Calculated properties

formula & symmetry & functional & result \\
\hline
C₁₀H₁₀Br₂O₂ & Cc & r2SCAN+rVV10 & mean Bader charge (C) 0.20 e; mean Bader charge (H) 0.04 e; mean Bader charge (O) -1.14 e; mean Bader charge (Br) -0.02 e \\
Li₃AlMo₂O₆(AsO₄)₂ & P1̄ & r2SCAN shifted to the HSE06 gap & refractive index at 589 nm (at 29° from a) 1.89; refractive index at 589 nm (at 36° from c) 2.06; refractive index at 589 nm (at 40° from b) 2.10 \\
Ca₂MgGe₂ & P4/mbm & r2SCAN & absorption of a small sphere in water (400 to 700 nm) 13 μm²/μm³; absorption of a small sphere in water (700 to 1350 nm) 7.4 μm²/μm³ \\
Sr₂Ga₇Ge & P4̄m2 & r2SCAN & plasma frequency 5.20 eV; rms Fermi velocity 9.81 ×10⁵ m/s; resistivity times mean free path 19.4 ×10⁻¹⁶ Ω m²; lowest plasma frequency 1.96 eV; highest plasma frequency 6.21 eV; resistivity times mean free path along best axis 14.0 ×10⁻¹⁶ Ω m² \\
Ca2La & C2/m & r2SCAN & energy of formation 0.03 eV/atom \\
orthorhombic CsCu₅S₃ & - & r2SCAN & electron mass (along a) 0.42 m_e; electron mass (along c) 0.49 m_e; electron mass (along b) 3.6 m_e \\
VZn & Cmme & r2SCAN & resistivity times mean free path along worst axis 21.6 ×10⁻¹⁶ Ω m² \\
Mg₂₃Ga₆ & Fm3̄m & r2SCAN & volume 22.0 Å³/atom \\
HfZr₂Zn & P4/mmm & r2SCAN & reflectance (450 nm) 44 %; reflectance (550 nm) 59 %; reflectance (633 nm) 64 %; reflectance (650 nm) 64 % \\
Mn₃GeCl₈ & R3̄m & r2SCAN+U+rVV10 & energy of formation -1.42 eV/atom \\
SrLaMnO₄ & Cmcm & r2SCAN+U & electrons per atom (filled shells, La 5d) 1.2; band centre from the Fermi level (filled shells, La 5d) -3.98 eV; electrons per atom (filled shells, La 4f) 0.2; band centre from the Fermi level (filled shells, La 4f) -3.15 eV; electrons per atom (filled shells, Mn 3d) 4.9; band centre from the Fermi level (filled shells, Mn 3d) -4.34 eV \\
LiUF₅ & I4₁/a & r2SCAN+U & elastic constant (C11) 124 GPa; elastic constant (C12) 63.8 GPa; elastic constant (C13) 59.3 GPa; elastic constant (C33) 124 GPa; elastic constant (C44) 53.5 GPa; elastic constant (C66) 57.7 GPa \\
Na₃LiZr₂S₆ & C2/m & r2SCAN + spin-orbit coupling & valence spin splitting 0.00 meV; valence spin splitting coefficient α 0.00 eV Å; conduction spin splitting 0.00 meV; conduction spin splitting coefficient α 0.00 eV Å \\
V7W6 & R-3m & r2SCAN & unscreened plasma energy of free electrons 2.77 eV; least unscreened plasma energy over polarisations 2.53 eV; lowest plasmon 23.73 eV; sunlight absorbed by an opaque piece 40 %; daylight through a 10 nm film 13 %; width of hyperbolic range 0.00 eV \\
Cs₄MgCl₆ & R3̄c & r2SCAN+rVV10 & electrons per atom (filled shells, Cs 5p) 6.0; band centre from the valence band top (filled shells, Cs 5p) -5.93 eV; electrons per atom (filled shells, Cl 3p) 5.8; band centre from the valence band top (filled shells, Cl 3p) -0.70 eV \\
Sc₂Ir₃Si₅ & Ibam & r2SCAN & energy of formation -0.93 eV/atom \\
Al₅Si & Cmmm & r2SCAN & elastic constant (C11) 127 GPa; elastic constant (C12) 83.3 GPa; elastic constant (C13) 63.2 GPa; elastic constant (C22) 127 GPa; elastic constant (C23) 72.6 GPa; elastic constant (C33) 134 GPa \\
KBr4 & P-1 & r2SCAN+rVV10 & energy above hull 32 meV/atom; cohesive energy 2.17 eV/atom; density 3.57 g/cm³ \\
BiI₂Br & C2/m & r2SCAN+rVV10 & energy of formation -0.61 eV/atom \\
UVN2 & Pnma & r2SCAN & elastic constant (C44) 130 GPa; elastic constant (C55) 144 GPa; elastic constant (C66) 136 GPa \\
C8H12F6N3P & P-1 & r2SCAN+rVV10 & volume 9.3 Å³/atom \\
HgCo2S4 & Fd-3m & r2SCAN & field gradient Vzz (Hg) 0.00 ×10²¹ V/m²; field gradient Vzz (Co) -1.03 ×10²¹ V/m²; field gradient's asymmetry (Co) 0.00; quadrupole coupling size (Co) 10.4 MHz; highest NQR line (Co) 2.23 MHz; field gradient Vzz (S) 3.01 ×10²¹ V/m² \\
YFe₄Ga₈ & I4/mmm & r2SCAN & elastic constant (C11) 192 GPa; elastic constant (C12) 84.1 GPa; elastic constant (C13) 52.2 GPa; elastic constant (C33) 203 GPa; elastic constant (C44) 52.7 GPa; elastic constant (C66) 56.3 GPa \\
MgNiMnO(PO₄)₂ & Pnma & r2SCAN+U & quadrupole coupling size (Ni) 12.2 MHz; highest NQR line (Ni) 6.45 MHz; field gradient Vzz (Mn) -5.05 ×10²¹ V/m²; field gradient's asymmetry (Mn) 0.82; quadrupole coupling size (Mn) 40.3 MHz; highest NQR line (Mn) 11.0 MHz \\